Calculated properties

rhombohedral KNbO3 (space group R3m)
functional: PBEsol
unit-cell edge length a: 5.651 angstrom
lattice parameter c: 6.948 angstrom
theoretical density: 4.666 g/cc
observed: KNbO3 (distorted perovskite, Amm2): density = 4.62 g/cm³